DFT results

crystal  symmetry  functional  remark  E_ads of CH₃ (r2SCAN) [eV]
As₆Au₅Bi₃ReSb₃  P3̄  DFT-r2SCAN  +0.67 eV on another face  0.20